Computed values

According to r2SCAN+rVV10, the reaction NH3(g) → NH2* + H* (dissociative adsorption) at neighbouring atoms of two dimers in one row (bare Ge and bare Ge) on clean Ge(001)-2×1 (2.56 nm² cell) has an interatomic distance of the newly created N-Ge bond in the reaction product of 1.86 angstrom and an interatomic distance of the newly created H-Ge bond in the reaction product of 1.53 angstrom.